DFT results

Te(C4H2O6)(OH)4²⁻ (aq), octahedral, singlet, ligand bound by 2 alcohol O; ligand, in any protonation state: L-tartrate by B3LYP-D4/C-PCM with 12 explicit outer waters => d_mean(Te–O_alc) 2.008 Å, mean Te–OH bond distance 1.961 Å, no. of H-bonds donated to outer H₂O 1, hydrogen-bond number N_HB (donor: outer waters, acceptor: solute) 9